Relaxed structures from a DFT study of Rh(CO) adsorbed on Si-terminated MnP-type RhSi(011) (axes b < a < c) precovered with 2.5 Cl per nm²

They can include metastable forms and reference structures, such as a clean host or a free molecule. Learned potentials proposed many of the starting structures, and made any amorphous part.

A slab (CCl4ORh49Si48), relaxed in rev-vdW-DF2 with the first 48 atoms held:
103
Lattice="13.2151 0 0 -5.5688 11.9845 0 0 0 25" pbc="T T F"
Si 12.645 1.027 6
Si 5.431 1.414 6
Si 7.949 4.023 6
Si 0.735 4.41 6
Si 3.253 7.019 6
Si 9.255 7.406 6
Si -1.443 10.016 6
Si 4.559 10.403 6
Rh 10.353 0.718 6.726
Rh 1.421 2.201 6.726
Rh 5.657 3.714 6.726
Rh 9.94 5.197 6.726
Rh 0.961 6.71 6.726
Rh 5.244 8.194 6.726
Rh -3.735 9.707 6.726
Rh 0.548 11.19 6.726
Rh 3.475 0.243 6.992
Rh 7.711 1.756 6.992
Rh -1.221 3.239 6.992
Rh 3.015 4.752 6.992
Rh 7.298 6.235 6.992
Rh -1.681 7.748 6.992
Rh 2.602 9.231 6.992
Rh 6.838 10.744 6.992
Si 3.701 2.543 7.718
Si 9.702 2.93 7.718
Si -0.995 5.539 7.718
Si 5.006 5.926 7.718
Si 7.524 8.535 7.718
Si 0.31 8.922 7.718
Si 2.828 11.531 7.718
Si -4.386 11.918 7.718
Si 0.161 2.173 8.795
Si 6.162 2.559 8.795
Si 8.68 5.169 8.795
Si 1.466 5.556 8.795
Si 3.984 8.165 8.795
Si -3.23 8.552 8.795
Si -0.712 11.161 8.795
Si 5.289 11.548 8.795
Rh 6.848 0.35 9.521
Rh 11.084 1.863 9.521
Rh 2.152 3.346 9.521
Rh 6.388 4.859 9.521
Rh -2.544 6.343 9.521
Rh 1.692 7.856 9.521
Rh 5.975 9.339 9.521
Rh -3.004 10.852 9.521
Rh 4.227 1.391 9.729
Rh 8.448 2.934 9.735
Rh -0.464 4.391 9.708
Rh 3.739 5.925 9.71
Rh 8.042 7.376 9.728
Rh -0.954 8.911 9.737
Rh 3.362 10.38 9.714
Rh 7.563 11.914 9.715
Si 9.129 0.711 10.474
Si 1.932 1.082 10.482
Si 4.416 3.709 10.464
Si 10.469 4.071 10.488
Si -0.26 6.702 10.49
Si 5.751 7.076 10.494
Si 8.251 9.692 10.479
Si 1.069 10.063 10.475
Si 9.424 6.447 11.57
Si 5.611 0.448 11.678
Si 11.663 0.804 11.701
Si 0.954 3.416 11.693
Si 6.984 3.776 11.661
Si 2.276 6.814 11.711
Si 4.781 9.409 11.703
Si -2.391 9.787 11.663
Rh 3.296 0.166 12.236
Rh 7.715 1.557 12.218
Rh -1.387 3.167 12.217
Rh 3.014 4.584 12.2
Rh -1.702 7.554 12.208
Rh 2.447 9.163 12.218
Rh 6.848 10.563 12.209
Rh 7.123 6.133 12.288
Rh 4.145 11.608 12.449
Rh 0.7 1.155 12.458
Rh 4.99 2.624 12.456
Rh 9.184 4.144 12.467
Rh 0.319 5.604 12.451
Rh 4.537 7.147 12.47
Rh 8.822 8.639 12.534
Rh -0.161 10.133 12.463
Si 5.21 4.927 13.071
Si -4.165 10.942 13.075
Si 1.847 11.313 13.057
Si 9.928 1.942 13.254
Si 2.706 2.338 13.258
Si -1.869 5.23 13.259
Si 0.522 7.925 13.258
Si 6.535 8.333 13.3
Rh 9.512 6.363 13.997
C -3.162 7.745 15.14
Cl 10.125 1.825 15.328
Cl 2.464 2.526 15.322
Cl 0.766 7.798 15.328
Cl 6.189 8.546 15.35
O -2.784 8.571 15.851

A slab (CCl4ORh49Si48), relaxed in rev-vdW-DF2 with the first 48 atoms held:
103
Lattice="13.2151 0 0 -5.5688 11.9845 0 0 0 25" pbc="T T F"
Si 12.645 1.027 6
Si 5.431 1.414 6
Si 7.949 4.023 6
Si 0.735 4.41 6
Si 3.253 7.019 6
Si 9.255 7.406 6
Si -1.443 10.016 6
Si 4.559 10.403 6
Rh 10.353 0.718 6.726
Rh 1.421 2.201 6.726
Rh 5.657 3.714 6.726
Rh 9.94 5.197 6.726
Rh 0.961 6.71 6.726
Rh 5.244 8.194 6.726
Rh -3.735 9.707 6.726
Rh 0.548 11.19 6.726
Rh 3.475 0.243 6.992
Rh 7.711 1.756 6.992
Rh -1.221 3.239 6.992
Rh 3.015 4.752 6.992
Rh 7.298 6.235 6.992
Rh -1.681 7.748 6.992
Rh 2.602 9.231 6.992
Rh 6.838 10.744 6.992
Si 3.701 2.543 7.718
Si 9.702 2.93 7.718
Si -0.995 5.539 7.718
Si 5.006 5.926 7.718
Si 7.524 8.535 7.718
Si 0.31 8.922 7.718
Si 2.828 11.531 7.718
Si -4.386 11.918 7.718
Si 0.161 2.173 8.795
Si 6.162 2.559 8.795
Si 8.68 5.169 8.795
Si 1.466 5.556 8.795
Si 3.984 8.165 8.795
Si -3.23 8.552 8.795
Si -0.712 11.161 8.795
Si 5.289 11.548 8.795
Rh 6.848 0.35 9.521
Rh 11.084 1.863 9.521
Rh 2.152 3.346 9.521
Rh 6.388 4.859 9.521
Rh -2.544 6.343 9.521
Rh 1.692 7.856 9.521
Rh 5.975 9.339 9.521
Rh -3.004 10.852 9.521
Rh 4.232 1.392 9.713
Rh 8.43 2.921 9.729
Rh -0.464 4.396 9.723
Rh 3.738 5.919 9.727
Rh 8.06 7.387 9.714
Rh -0.959 8.925 9.722
Rh 3.365 10.387 9.703
Rh 7.559 11.915 9.728
Si 1.065 10.087 10.429
Si 9.116 0.717 10.492
Si 1.929 1.079 10.466
Si 4.428 3.71 10.479
Si 10.454 4.072 10.476
Si -0.278 6.708 10.5
Si 5.759 7.064 10.467
Si 8.246 9.705 10.476
Si 5.629 0.422 11.681
Si 11.644 0.807 11.713
Si 0.905 3.459 11.681
Si 6.959 3.781 11.706
Si 9.479 6.411 11.711
Si 2.272 6.772 11.701
Si 4.746 9.435 11.657
Si -2.445 9.786 11.693
Rh 2.443 9.113 12.112
Rh 3.303 0.171 12.198
Rh -1.402 3.172 12.208
Rh 3.014 4.554 12.232
Rh 7.141 6.15 12.197
Rh -1.679 7.562 12.233
Rh 6.835 10.552 12.226
Rh 7.701 1.543 12.253
Rh 9.21 4.121 12.437
Rh 8.826 8.609 12.447
Rh -0.192 10.102 12.387
Rh 0.692 1.143 12.452
Rh 5.003 2.615 12.453
Rh 0.299 5.633 12.5
Rh 4.533 7.128 12.461
Rh 4.12 11.602 12.458
Si 6.535 8.306 13.047
Si 2.698 2.32 13.056
Si 0.505 7.949 13.215
Si 1.81 11.289 13.174
Si 9.913 1.945 13.278
Si 5.233 4.933 13.256
Si -2.005 5.302 13.281
Si -4.174 10.931 13.252
Rh 1.528 9.489 14.657
Cl 10.153 1.771 15.34
Cl 5.505 4.791 15.319
Cl -2.28 5.542 15.332
Cl -3.886 10.793 15.311
C 0.372 9.944 16.068
O -0.451 10.247 16.815

A slab (CCl4ORh49Si48), relaxed in rev-vdW-DF2 with the first 48 atoms held:
103
Lattice="13.2151 0 0 -5.5688 11.9845 0 0 0 25" pbc="T T F"
Si 12.645 1.027 6
Si 5.431 1.414 6
Si 7.949 4.023 6
Si 0.735 4.41 6
Si 3.253 7.019 6
Si 9.255 7.406 6
Si -1.443 10.016 6
Si 4.559 10.403 6
Rh 10.353 0.718 6.726
Rh 1.421 2.201 6.726
Rh 5.657 3.714 6.726
Rh 9.94 5.197 6.726
Rh 0.961 6.71 6.726
Rh 5.244 8.194 6.726
Rh -3.735 9.707 6.726
Rh 0.548 11.19 6.726
Rh 3.475 0.243 6.992
Rh 7.711 1.756 6.992
Rh -1.221 3.239 6.992
Rh 3.015 4.752 6.992
Rh 7.298 6.235 6.992
Rh -1.681 7.748 6.992
Rh 2.602 9.231 6.992
Rh 6.838 10.744 6.992
Si 3.701 2.543 7.718
Si 9.702 2.93 7.718
Si -0.995 5.539 7.718
Si 5.006 5.926 7.718
Si 7.524 8.535 7.718
Si 0.31 8.922 7.718
Si 2.828 11.531 7.718
Si -4.386 11.918 7.718
Si 0.161 2.173 8.795
Si 6.162 2.559 8.795
Si 8.68 5.169 8.795
Si 1.466 5.556 8.795
Si 3.984 8.165 8.795
Si -3.23 8.552 8.795
Si -0.712 11.161 8.795
Si 5.289 11.548 8.795
Rh 6.848 0.35 9.521
Rh 11.084 1.863 9.521
Rh 2.152 3.346 9.521
Rh 6.388 4.859 9.521
Rh -2.544 6.343 9.521
Rh 1.692 7.856 9.521
Rh 5.975 9.339 9.521
Rh -3.004 10.852 9.521
Rh 4.223 1.392 9.739
Rh 8.434 2.926 9.726
Rh -0.467 4.389 9.712
Rh 3.735 5.922 9.721
Rh 8.057 7.399 9.722
Rh -0.959 8.903 9.727
Rh 3.358 10.382 9.717
Rh 7.567 11.917 9.713
Si 9.121 0.717 10.478
Si 1.922 1.084 10.494
Si 4.429 3.719 10.484
Si 10.45 4.072 10.465
Si -0.27 6.702 10.494
Si 5.756 7.072 10.469
Si 8.236 9.71 10.486
Si 1.051 10.07 10.481
Si -2.386 9.76 11.564
Si 5.626 0.46 11.665
Si 11.656 0.813 11.694
Si 0.922 3.466 11.674
Si 6.961 3.813 11.707
Si 9.432 6.433 11.657
Si 2.253 6.797 11.704
Si 4.768 9.414 11.71
Rh 3.313 0.137 12.232
Rh 7.715 1.572 12.229
Rh -1.384 3.174 12.206
Rh 3.016 4.565 12.23
Rh 7.12 6.176 12.197
Rh 2.433 9.16 12.205
Rh 6.835 10.566 12.211
Rh -1.704 7.55 12.293
Rh 4.511 7.133 12.432
Rh 4.138 11.611 12.45
Rh 0.694 1.163 12.492
Rh 5.011 2.634 12.459
Rh 9.218 4.139 12.454
Rh 0.301 5.639 12.476
Rh 8.838 8.583 12.467
Rh -0.14 10.148 12.541
Si 2.711 2.336 13.056
Si -2.004 5.308 13.078
Si 1.854 11.328 13.07
Si 9.924 1.947 13.254
Si 5.233 4.965 13.266
Si 0.542 7.946 13.303
Si 6.524 8.302 13.262
Si -4.316 10.981 13.264
Rh -2.502 9.815 13.995
C -1.52 10.923 15.14
Cl 10.18 1.806 15.319
Cl 5.455 4.763 15.327
Cl 6.327 8.506 15.327
Cl 0.894 7.722 15.35
O -0.974 11.652 15.849

A slab (CCl4ORh49Si48), relaxed in rev-vdW-DF2 with the first 48 atoms held:
103
Lattice="13.2151 0 0 -5.5688 11.9845 0 0 0 25" pbc="T T F"
Si 12.645 1.027 6
Si 5.431 1.414 6
Si 7.949 4.023 6
Si 0.735 4.41 6
Si 3.253 7.019 6
Si 9.255 7.406 6
Si -1.443 10.016 6
Si 4.559 10.403 6
Rh 10.353 0.718 6.726
Rh 1.421 2.201 6.726
Rh 5.657 3.714 6.726
Rh 9.94 5.197 6.726
Rh 0.961 6.71 6.726
Rh 5.244 8.194 6.726
Rh -3.735 9.707 6.726
Rh 0.548 11.19 6.726
Rh 3.475 0.243 6.992
Rh 7.711 1.756 6.992
Rh -1.221 3.239 6.992
Rh 3.015 4.752 6.992
Rh 7.298 6.235 6.992
Rh -1.681 7.748 6.992
Rh 2.602 9.231 6.992
Rh 6.838 10.744 6.992
Si 3.701 2.543 7.718
Si 9.702 2.93 7.718
Si -0.995 5.539 7.718
Si 5.006 5.926 7.718
Si 7.524 8.535 7.718
Si 0.31 8.922 7.718
Si 2.828 11.531 7.718
Si -4.386 11.918 7.718
Si 0.161 2.173 8.795
Si 6.162 2.559 8.795
Si 8.68 5.169 8.795
Si 1.466 5.556 8.795
Si 3.984 8.165 8.795
Si -3.23 8.552 8.795
Si -0.712 11.161 8.795
Si 5.289 11.548 8.795
Rh 6.848 0.35 9.521
Rh 11.084 1.863 9.521
Rh 2.152 3.346 9.521
Rh 6.388 4.859 9.521
Rh -2.544 6.343 9.521
Rh 1.692 7.856 9.521
Rh 5.975 9.339 9.521
Rh -3.004 10.852 9.521
Rh 4.222 1.39 9.737
Rh 8.435 2.926 9.726
Rh -0.468 4.39 9.713
Rh 3.737 5.922 9.725
Rh 8.06 7.403 9.729
Rh -0.961 8.907 9.734
Rh 3.351 10.381 9.716
Rh 7.567 11.916 9.719
Si 9.119 0.719 10.475
Si 1.928 1.076 10.501
Si 4.429 3.716 10.481
Si 10.448 4.077 10.468
Si -0.278 6.705 10.505
Si 5.754 7.07 10.464
Si 8.249 9.714 10.487
Si 1.043 10.071 10.483
Si -2.392 9.764 11.582
Si 5.619 0.467 11.658
Si 11.65 0.815 11.692
Si 0.923 3.466 11.673
Si 6.968 3.809 11.707
Si 9.448 6.443 11.666
Si 2.261 6.795 11.699
Si 4.724 9.432 11.664
Rh 3.322 0.155 12.241
Rh 7.712 1.57 12.232
Rh -1.383 3.176 12.203
Rh 3.018 4.563 12.232
Rh 7.135 6.176 12.204
Rh 2.425 9.16 12.206
Rh 6.815 10.549 12.208
Rh -1.693 7.546 12.322
Rh 4.135 11.62 12.448
Rh 0.68 1.156 12.485
Rh 5.014 2.642 12.461
Rh 9.222 4.144 12.461
Rh 0.312 5.635 12.478
Rh 4.516 7.136 12.453
Rh 8.86 8.614 12.477
Rh -0.146 10.143 12.567
Si 2.708 2.328 13.053
Si -1.993 5.309 13.085
Si 6.523 8.314 13.05
Si 1.856 11.326 13.059
Si 9.924 1.953 13.256
Si 5.232 4.954 13.26
Si 0.562 7.938 13.307
Si -4.389 11.006 13.39
Rh -2.439 9.881 13.994
C -1.153 10.926 14.897
Cl 10.19 1.8 15.32
Cl 5.487 4.815 15.325
Cl 0.882 7.72 15.361
Cl -4.448 10.708 15.548
O -0.566 11.607 15.626

A slab (CCl4ORh49Si48), relaxed in rev-vdW-DF2 with the first 48 atoms held:
103
Lattice="13.2151 0 0 -5.5688 11.9845 0 0 0 25" pbc="T T F"
Si 12.645 1.027 6
Si 5.431 1.414 6
Si 7.949 4.023 6
Si 0.735 4.41 6
Si 3.253 7.019 6
Si 9.255 7.406 6
Si -1.443 10.016 6
Si 4.559 10.403 6
Rh 10.353 0.718 6.726
Rh 1.421 2.201 6.726
Rh 5.657 3.714 6.726
Rh 9.94 5.197 6.726
Rh 0.961 6.71 6.726
Rh 5.244 8.194 6.726
Rh -3.735 9.707 6.726
Rh 0.548 11.19 6.726
Rh 3.475 0.243 6.992
Rh 7.711 1.756 6.992
Rh -1.221 3.239 6.992
Rh 3.015 4.752 6.992
Rh 7.298 6.235 6.992
Rh -1.681 7.748 6.992
Rh 2.602 9.231 6.992
Rh 6.838 10.744 6.992
Si 3.701 2.543 7.718
Si 9.702 2.93 7.718
Si -0.995 5.539 7.718
Si 5.006 5.926 7.718
Si 7.524 8.535 7.718
Si 0.31 8.922 7.718
Si 2.828 11.531 7.718
Si -4.386 11.918 7.718
Si 0.161 2.173 8.795
Si 6.162 2.559 8.795
Si 8.68 5.169 8.795
Si 1.466 5.556 8.795
Si 3.984 8.165 8.795
Si -3.23 8.552 8.795
Si -0.712 11.161 8.795
Si 5.289 11.548 8.795
Rh 6.848 0.35 9.521
Rh 11.084 1.863 9.521
Rh 2.152 3.346 9.521
Rh 6.388 4.859 9.521
Rh -2.544 6.343 9.521
Rh 1.692 7.856 9.521
Rh 5.975 9.339 9.521
Rh -3.004 10.852 9.521
Rh 4.232 1.392 9.736
Rh 8.434 2.925 9.723
Rh -0.466 4.385 9.712
Rh 3.74 5.936 9.7
Rh 8.053 7.379 9.732
Rh -0.956 8.919 9.716
Rh 3.362 10.381 9.717
Rh 7.57 11.925 9.723
Si 4.437 3.724 10.425
Si 9.13 0.714 10.483
Si 1.931 1.081 10.512
Si 10.457 4.074 10.479
Si -0.28 6.702 10.475
Si 5.763 7.07 10.486
Si 8.242 9.698 10.46
Si 1.064 10.062 10.476
Si 5.615 0.429 11.675
Si 11.674 0.828 11.711
Si 0.916 3.426 11.682
Si 6.968 3.777 11.685
Si 9.465 6.411 11.717
Si 2.25 6.809 11.689
Si 4.777 9.406 11.707
Si -2.388 9.773 11.677
Rh 2.969 4.575 12.101
Rh 7.717 1.554 12.224
Rh -1.397 3.182 12.216
Rh 7.115 6.138 12.245
Rh -1.677 7.561 12.204
Rh 2.447 9.156 12.21
Rh 6.842 10.575 12.197
Rh 3.293 0.154 12.272
Rh 4.972 2.594 12.389
Rh 9.212 4.132 12.437
Rh 0.292 5.615 12.443
Rh 4.516 7.123 12.447
Rh 8.81 8.601 12.445
Rh 0.722 1.179 12.535
Rh -0.157 10.125 12.477
Rh 4.15 11.61 12.452
Si -4.179 10.906 13.051
Si 1.854 11.305 13.06
Si 2.729 2.356 13.207
Si 5.21 4.912 13.155
Si 9.933 1.952 13.268
Si -1.987 5.315 13.279
Si 0.517 7.913 13.269
Si 6.53 8.306 13.258
Rh 3.682 3.938 14.653
Cl 10.137 1.758 15.332
Cl -2.265 5.521 15.331
Cl 0.876 7.779 15.321
Cl 6.302 8.501 15.322
C 4.576 3.095 16.073
O 5.202 2.477 16.819

A slab (Cl4Rh48Si48), relaxed in rev-vdW-DF2 with the first 48 atoms held:
100
Lattice="13.2151 0 0 -5.5688 11.9845 0 0 0 25" pbc="T T F"
Si 12.645 1.027 6
Si 5.431 1.414 6
Si 7.949 4.023 6
Si 0.735 4.41 6
Si 3.253 7.019 6
Si 9.255 7.406 6
Si -1.443 10.016 6
Si 4.559 10.403 6
Rh 10.353 0.718 6.726
Rh 1.421 2.201 6.726
Rh 5.657 3.714 6.726
Rh 9.94 5.197 6.726
Rh 0.961 6.71 6.726
Rh 5.244 8.194 6.726
Rh -3.735 9.707 6.726
Rh 0.548 11.19 6.726
Rh 3.475 0.243 6.992
Rh 7.711 1.756 6.992
Rh -1.221 3.239 6.992
Rh 3.015 4.752 6.992
Rh 7.298 6.235 6.992
Rh -1.681 7.748 6.992
Rh 2.602 9.231 6.992
Rh 6.838 10.744 6.992
Si 3.701 2.543 7.718
Si 9.702 2.93 7.718
Si -0.995 5.539 7.718
Si 5.006 5.926 7.718
Si 7.524 8.535 7.718
Si 0.31 8.922 7.718
Si 2.828 11.531 7.718
Si -4.386 11.918 7.718
Si 0.161 2.173 8.795
Si 6.162 2.559 8.795
Si 8.68 5.169 8.795
Si 1.466 5.556 8.795
Si 3.984 8.165 8.795
Si -3.23 8.552 8.795
Si -0.712 11.161 8.795
Si 5.289 11.548 8.795
Rh 6.848 0.35 9.521
Rh 11.084 1.863 9.521
Rh 2.152 3.346 9.521
Rh 6.388 4.859 9.521
Rh -2.544 6.343 9.521
Rh 1.692 7.856 9.521
Rh 5.975 9.339 9.521
Rh -3.004 10.852 9.521
Rh 4.228 1.391 9.725
Rh 8.436 2.922 9.725
Rh -0.462 4.388 9.71
Rh 3.738 5.925 9.71
Rh 8.051 7.383 9.725
Rh -0.956 8.914 9.725
Rh 3.361 10.381 9.71
Rh 7.561 11.917 9.71
Si 9.126 0.711 10.478
Si 1.931 1.086 10.479
Si 4.42 3.708 10.467
Si 10.456 4.072 10.468
Si -0.266 6.703 10.48
Si 5.754 7.078 10.479
Si 8.243 9.7 10.468
Si 1.063 10.065 10.468
Si 5.611 0.45 11.679
Si 11.659 0.812 11.702
Si 0.956 3.425 11.702
Si 6.999 3.781 11.679
Si 9.435 6.443 11.679
Si 2.267 6.804 11.701
Si 4.779 9.418 11.701
Si -2.393 9.773 11.679
Rh 3.295 0.162 12.226
Rh 7.714 1.559 12.225
Rh -1.378 3.171 12.205
Rh 3.02 4.581 12.204
Rh 7.119 6.155 12.227
Rh -1.677 7.552 12.227
Rh 2.446 9.164 12.203
Rh 6.843 10.573 12.204
Rh 0.703 1.158 12.455
Rh 4.996 2.624 12.459
Rh 9.23 4.138 12.46
Rh 0.318 5.619 12.455
Rh 4.525 7.15 12.454
Rh 8.818 8.616 12.461
Rh -0.162 10.13 12.46
Rh 4.14 11.611 12.453
Si 5.219 4.941 13.055
Si -1.978 5.317 13.055
Si -4.173 10.933 13.055
Si 1.845 11.309 13.055
Si 9.929 1.942 13.258
Si 2.71 2.333 13.258
Si 0.54 7.934 13.258
Si 6.531 8.326 13.258
Cl 10.187 1.795 15.322
Cl 2.478 2.513 15.323
Cl 0.818 7.797 15.321
Cl 6.283 8.508 15.321
